DFT results

With vdW-DF2, we obtain for monoclinic ZnCdHg4S2Se4 [Cm] (biaxial ε∥ = +4.5%, (100) plane) a mean atomic volume of 32.1 A^3/atom.

Calculations on trigonal LaPtSbO6 [P312] (biaxial ε∥ = -1.6%, (10-10) plane) with PBEsol yield a mean atomic volume of 13.6 A^3/atom.